LDA run on Bi4AsTe2Se2Br in Cm (remark: doubtful: it includes the strain energy of another functional's geometry) finished: excess enthalpy over a mechanical mixture of C2/m Bi4AsTe4Br and C2/m Bi4AsSe4Br = 2.328 meV/atom